Simulation summary

| crystal | system | theory | remark | result |
|---|---|---|---|---|
| POF3* on Rh(211) | - | detailed balance with unit sticking on rev-vdW-DF2 | this method missed its lab check on binding energies; some starts fell apart, so it may be short-lived | log10 of the desorption rate constant in s⁻¹ (200 °C) 8.0; log10 of the desorption rate constant in s⁻¹ (300 °C) 9.5; log10 of the desorption rate constant in s⁻¹ (400 °C) 10.5 |
| [Ru(NH2OH)(OH)(H2O)4]⁺ cation in water | octahedral, singlet, ligand bound by 1 amine N, protonated at O on N; ligand, in any protonation state: hydroxylamine | B3LYP-D4/C-PCM with no outer waters | - | O-H bond length of the most positive H 0.971 Å; zero-point energy 411.4 kJ/mol; coordination number of Ru 6 |
| fluorite-type PtIn2 | orientation-averaged, single crystal, diffuse surface scattering (p = 0) | PBEsol + a Boltzmann size-effect model | not checked against measurements; its bulk resistivity comes from a calculation that missed its lab check | thin-film resistivity at 295 K (5 nm thick) 14.1 μΩ cm; thin-film resistivity at 295 K (10 nm thick) 10.0 μΩ cm; thin-film resistivity at 295 K (20 nm thick) 7.81 μΩ cm; thin-film resistivity at 295 K (50 nm thick) 6.41 μΩ cm |
| gas-phase dissociation La(CF3)2⁺ (rearranged) → La(CF3) + CF3⁺ | - | ωB97M-V//ωB97X-D3(BJ) | not checked against measurements; spin-contaminated | dissociation energy at 0 K 8.18 eV |
| gas-phase dissociative ionization e⁻ + ZnMe(SiH3) → ZnMe⁺ + SiH3 + 2 e⁻ | - | CCSD(T)//ωB97X-D3(BJ) | not checked against measurements | thermochemical threshold energy at 0 K 10.26 eV |
| gas-phase negative ion formation via e⁻ + HfCl4(AsH3) → HfCl3(AsH3)⁻ + Cl | - | PBE0-D3(BJ)//ωB97X-D3(BJ) | not checked against measurements; a ground state's spin is unsure | thermochemical threshold energy at 0 K 4.07 eV |
| the reaction H2* → 2 H* on Si-terminated IrSi(011) (axes b < a < c) | - | harmonic transition-state theory on optB88-vdW//rev-vdW-DF2 | the same calculation in rev-vdW-DF2 missed its lab check on barriers; the saddle is mainly another motion than the bond's breaking | log10 of the forward rate constant in s⁻¹ (200 °C) 6.4; log10 of the forward rate constant in s⁻¹ (300 °C) 7.1; log10 of the forward rate constant in s⁻¹ (400 °C) 7.7; log10 of the backward rate constant in s⁻¹ (300 °C, per site at unit coverages) 5.7; log10 of the reaction probability per collision from the gas (300 °C) -4.5 |
| glassy In2O3 | In atom (bonded to 5 O at 2.06 to 2.23 Å), pristine, quenched model 4 | r2SCAN | such values missed their lab check, which had only other elements; a learned potential made the glass | quadrupole coupling C_Q of ¹¹⁵In 124 MHz; field-gradient asymmetry η 0.49 |
| gas-phase reaction LaCl3(NHMe2) → LaCl3 + HNMe2 | - | ωB97M-V//PBE0-D3(BJ) | not checked against measurements | bond dissociation enthalpy at 298 K 135.4 kJ/mol; Gibbs energy of reaction at 298 K and 1 bar 87 kJ/mol; Gibbs energy of reaction at 500 K and 1 bar 52 kJ/mol; Gibbs energy of reaction at 700 K and 1 bar 18 kJ/mol |
| step in which adsorbed CH3C(O)CHCCH2 and adsorbed O react to give adsorbed CH3C(O)CHCCH and adsorbed OH on Mo(321) | - | rev-vdW-DF2 | this method missed its lab check | activation barrier from the separately adsorbed reactants 1.21 eV |
| the aqueous cleavage of the B-N bond of B(OH)2-NHBH2 (a cluster model of boron nitride) by OH⁻ | 3 further explicit waters, etchant at 1 mol/L, associative path | r2SCAN-D4/SMD//B3LYP-D4 | this method missed its lab check; the change with temperature is unreliable | log10 of the Eyring rate per bond in s⁻¹ (80 °C, 1 mol/L of etchant) 1.6 |
| AsH3 on Si(100)-(2×1) with each dimer atom capped by a single Cl | adsorbed as the whole molecule, 0.85 per square nanometre | rev-vdW-DF2//r2SCAN+rVV10 | not checked against measurements | adsorption energy (negative if bound) -0.13 eV |
| amorphous SiC:H with a hydrogen content of 42 at.% (simulation cell Si40C44H60) | reaction Si-C + H2O → Si-OH + H-C of one molecule with one Si-C bond, mean value for 3 representative bonds | r2SCAN on r2SCAN+rVV10 geometries | the same calculation in r2SCAN+rVV10 missed its lab check on reaction energies; the glass is a bond-switching model | reaction energy (from the free gas and the empty glass, negative if favourable) 0.81 eV |
| non-crystalline In–Ga–Zn oxide with [In]:[Ga]:[Zn] = 2:1:3 | O atom (bonded to 2 In, 1 Ga and 1 Zn; to 1 In, 1 Ga and 2 Zn without the defect; 3.37 Å from the defect) at an O vacancy (charge +2; the missing O was bonded to 1 In, 1 Ga and 2 Zn; nearest metals Zn at 1.8 Å, In at 2.1 Å, Zn at 2.5 Å, Ga at 2.7 Å and Zn at 3.1 Å) | r2SCAN | such values missed their lab check; a learned potential made the glass; includes a lasting rearrangement of the glass | quadrupole coupling C_Q of ¹⁷O -3.53 MHz; field-gradient asymmetry η 0.64 |
| coherently strained Al0.5Ga0.5N on GaN(0001) | mean line of the regular N atoms inside the GaN in a stack | HSE06 ΔSCF | one small model of the interface; the alloy is an ordered stand-in | core-level N 1s binding energy (from the valence band maximum of GaN, calibrated to one measured line) 395.25 eV |
| non-crystalline In–Ga–Zn oxide with [In]:[Ga]:[Zn] = 10:1:1 | O atom (neighbours Ga at 1.92 Å (which has 5 O), In at 2.15 Å (4 O), In at 2.16 Å (6 O), In at 2.31 Å (6 O); 2.29 Å from the defect) at an O vacancy holding one H (charge +1; as H on metal; the missing O was bonded to 3 In; nearest metals In at 1.9 Å, In at 2.2 Å, In at 2.8 Å, In at 3.3 Å and In at 3.6 Å) | LAK on r2SCAN geometries | such values missed their lab check; a learned potential made the glass | quadrupole coupling C_Q of ¹⁷O -1.32 MHz; field-gradient asymmetry η 0.49 |
| H-transfer step from adsorbed CCHOH to the Ir(111) surface, CCHOH* → CCHO* + H* | - | optB88-vdW//rev-vdW-DF2 | the same calculation in rev-vdW-DF2 missed its lab check | activation barrier from the adsorbed reactant 0.55 eV |
| CuAu-type In0.5Ga0.5As | In-site vacancy, total magnetic moment 2 μB for q = -1 and 1 μB for q = -2 | HISS | such barriers missed their lab check, and real ones can be far lower | classical capture barrier from the configuration-coordinate curves (electron capture at charge -1) 0.00 eV; Marcus capture barrier (electron capture at charge -1) 0.00 eV; Marcus capture barrier (hole capture at charge -2) 0.14 eV |
| clean NiSi(010) (Pnma setting, b the shortest axis) | C atom (bonded to 3 H and Si; one of 3 alike) of intact adsorbed SiMe3(NMe2), adsorption density 0.89 nm⁻² | r2SCAN ΔSCF on r2SCAN+rVV10 geometries | its lab check passed, but had no case like this; the thin slab distorts; the surface is metastable, as it has a lower form | core-level C 1s binding energy (from the Fermi level, calibrated to one measured line) 284.50 eV |
| gas-phase reaction [InH2(OEt)]2 → 2 InH2(OEt) | - | r2SCAN-D4//PBE0-D3(BJ) | not checked against measurements | dissociation enthalpy at 298 K 209.2 kJ/mol |
| gaseous Mo(NH2NH)Cl4 | - | ωB97X-D3(BJ) | - | dipole moment 4.89 D |
| NH2/NH-terminated amorphous Si3N4 (4.3 NH2/nm², 4.3 NH/nm²) | reaction N-H* + MoO2Cl2 → N-MoO2Cl* + HCl at a full inhibitor layer of phenol (bound by phenol → C6H5O* + H*; 1.7 per nm²), in-plane cell area 1.16 nm², pressure of the gas 10 Pa | transition-state theory on HSE06-D3(BJ)//r2SCAN+rVV10 | not checked against measurements; its edge-sharing tetrahedra may be unusually reactive; one patch of a glass that a learned potential made; the slab has a lower form; with estimated vibrations | Arrhenius activation energy of the reaction from the adsorbed state (400 °C) 1.25 eV; log10 of the rate constant of the reaction from the adsorbed state in s⁻¹ (400 °C) 3.9; log10 of the reverse rate constant in s⁻¹ (400 °C) 10.3; Arrhenius activation energy of desorption of the gaseous product (400 °C) 0.46 eV; log10 of the rate constant of desorption of the gaseous product in s⁻¹ (400 °C) 11.8; log10 of the reaction probability per collision (400 °C) -2.0 |
| elementary step Al(CH3)2ClF* + * → Al(CH3)2F* + Cl* on Al3Ta(110) with Al termination | - | RPBE//rev-vdW-DF2 | this method puts whole depositions too far uphill | reaction energy (each species adsorbed separately) 0.24 eV |
| amorphous MoO3 with 4.1 OH/nm² (model of the native oxide on Mo) | reaction O-H* + Hf(NMe2)4 → O-Hf(NMe2)3* + HNMe2 (Hf(NMe2)4 = tetrakis(dimethylamido)hafnium) at a full inhibitor layer of aniline (bound by aniline + OH* → C6H6N* + H2O; 2.7 per nm²), less one molecule per cell,, 1.46 nm² supercell | rev-vdW-DF2//r2SCAN+rVV10 | not checked against measurements; from a constrained structure, not a true saddle; one patch of a glass that a learned potential made; the true top may be higher | transition-state energy (relative to the separated reactants) -1.13 eV; activation barrier (from the adsorbed state) 0.35 eV |